When near-interfacial V_O defect containing 2 added F atoms, a-La$_{2}$O$_{3}$ on a-SiO$_{2}$ (d$_{int}$ = 0.5 Å (in a-La$_{2}$O$_{3}$, from interface #1)) is calculated with TASK (remark: one site in one model; a metastable level in HSE06; the same calculation in HSE06 missed its lab check), the thermodynamic charge-state transition energy (-1/-2) measured from the valence band top of amorphous La$_{2}$O$_{3}$ is 2.33 eV.